Simulation summary

At the r²SCAN+rVV10 level, Mo_5 on one layer of hexagonal BN (h-BN) (lowest heaped or upright form) shows a shortest intracluster Mo–Mo distance of 2.16 Å, a nearest-neighbor distance to a surface N atom of 2.30 Å, a net Bader charge of the cluster of 0.68 e, a cluster net spin magnetic moment from Hirshfeld analysis of 0.1 μB and an adhesion energy relative to the free cluster frozen in its supported geometry (positive = bound) of 2.02 eV.
According to r²SCAN+rVV10, Mo_5/F-TiN(111) (full F layer on the next N sites) (lowest heaped or upright form) (remark: an idealized termination) has a shortest intracluster Mo–Mo distance of 2.21 Å, a nearest-neighbor distance to a surface F atom of 2.20 Å, a net Bader charge of the cluster of 0.98 e, a cluster net spin magnetic moment from Hirshfeld analysis of 1.0 μB and an adhesion energy relative to the free cluster frozen in its supported geometry (positive = bound) of 1.99 eV.